{"formula": "tetragonal Cu3Pd", "sg": "I4/mmm", "xc": "r2SCAN", "formation energy [eV/atom]": -0.1}
{"formula": "tetragonal Zn2HgCdTe4", "sg": "I-4", "xc": "HSE06", "remark": "doubtful: it includes the strain energy of another functional's geometry", "formation energy [eV/atom]": -0.5}
{"formula": "monoclinic Ru2Mo", "sg": "C2/c", "xc": "MACE-MPA-0 (machine-learned potential)", "formation energy [eV/atom]": 0.0}
{"formula": "AcZn2PAsN3", "sg": "Cm", "xc": "PET-OMat-S (machine-learned potential)", "formation energy [eV/atom]": -0.6}
{"formula": "Mo3Co", "sg": "Pm-3n", "xc": "PBEsol", "formation energy [eV/atom]": 0.1}
{"formula": "CsRbTe", "sg": "P4/nmm", "xc": "PBEsol+D3(BJ)-ATM", "formation energy [eV/atom]": -1.0}
{"formula": "cubic GaSr3O", "sg": "Pm-3m", "xc": "HSE06", "formation energy [eV/atom]": -1.2}
{"formula": "monoclinic AlIn3NP3", "sg": "Cm", "xc": "PET-OMat-S (machine-learned potential)", "formation energy [eV/atom]": -0.2}
{"formula": "cubic ZnAu4La", "sg": "F-43m", "xc": "PBEsol", "formation energy [eV/atom]": -0.4}
{"formula": "monoclinic Pb6SeSTe4", "sg": "C2/m", "xc": "LDA", "formation energy [eV/atom]": -0.4}
{"formula": "Hf2ZrIr6Pt3", "sg": "C2/m", "xc": "PBEsol", "formation energy [eV/atom]": -0.9}
{"formula": "orthorhombic GaAl5", "sg": "Cmmm", "xc": "vdW-DF-C09", "remark": "doubtful: it includes the strain energy of another functional's geometry", "formation energy [eV/atom]": 0.0}
{"formula": "tetragonal In2Y4O", "sg": "I4/mmm", "xc": "r2SCAN", "formation energy [eV/atom]": -1.3}
{"formula": "trigonal B3PAsSb", "sg": "P3m1", "xc": "N12", "formation energy [eV/atom]": 0.0}
{"formula": "cubic Au2HfMg", "sg": "Fm-3m", "xc": "AM05", "formation energy [eV/atom]": -0.6}
{"formula": "orthorhombic Al3CuTiPt", "sg": "Pmm2", "xc": "PET-OMAD-S (machine-learned potential)", "formation energy [eV/atom]": -0.4}
{"formula": "orthorhombic Co2MnGd2", "sg": "Immm", "xc": "HSE06", "remark": "doubtful: it relaxed to a cell whose proportions differ from the given one's by over 8%", "formation energy [eV/atom]": -0.1}
{"formula": "monoclinic SnNiCo3Y", "sg": "P2/m", "xc": "PET-OMat-S (machine-learned potential)", "formation energy [eV/atom]": -0.2}
{"formula": "cubic NiPt7", "sg": "Fm-3m", "xc": "rMS-RPBEl", "formation energy [eV/atom]": 0.0}
{"formula": "monoclinic Os2Ca2Ge2C", "sg": "C2/m", "xc": "r2SCAN+SOC", "formation energy [eV/atom]": -0.5}
{"formula": "monoclinic LuNaAs2O7", "sg": "C2", "xc": "mBEEF", "formation energy [eV/atom]": -2.2}
{"formula": "orthorhombic Pb3SnCaS5", "sg": "Imm2", "xc": "r2SCAN", "formation energy [eV/atom]": -1.0}
{"formula": "monoclinic Bi2TeSe2", "sg": "C2/m", "xc": "PET-OMat-S+D3(BJ) (machine-learned potential)", "formation energy [eV/atom]": -0.3, "experiment": "Bi2TeSe2 (R-3m): formation enthalpy = -0.265 eV/atom"}
{"formula": "Nb3RuCN2", "sg": "Imm2", "xc": "MS-B86bl", "remark": "doubtful: it includes the strain energy of another functional's geometry", "formation energy [eV/atom]": -0.5}
{"formula": "monoclinic PdNiCo4Fe6", "sg": "C2/m", "xc": "r2SCAN", "remark": "doubtful: it relaxed to a cell whose proportions differ from the given one's by over 8%", "formation energy [eV/atom]": -0.1}
{"formula": "orthorhombic Al2GaP2As", "sg": "Imm2", "xc": "LAK", "formation energy [eV/atom]": -0.6}
{"formula": "MgCdZn2S4", "sg": "I-42m", "xc": "r2SCAN+D3(BJ)", "remark": "doubtful: it includes the strain energy of another functional's geometry", "formation energy [eV/atom]": -1.1}
{"formula": "hexagonal PdTiGe", "sg": "P-62m", "xc": "LDA", "remark": "doubtful: it includes the strain energy of another functional's geometry", "formation energy [eV/atom]": -0.7}
{"formula": "cubic Al2Sc6O", "sg": "Fm-3m", "xc": "TM", "remark": "doubtful: it includes the strain energy of another functional's geometry", "formation energy [eV/atom]": -0.9}
{"formula": "rhombohedral LuHI", "sg": "R-3m", "xc": "r2SCAN+D3(BJ)", "formation energy [eV/atom]": -1.2}
{"formula": "monoclinic Ga3AlNAs3", "sg": "Pm", "xc": "r2SCAN", "formation energy [eV/atom]": -0.4}
{"formula": "rhombohedral SnCd3S3Se", "sg": "R3m", "xc": "AM05", "remark": "doubtful: it includes the strain energy of another functional's geometry", "formation energy [eV/atom]": -0.4}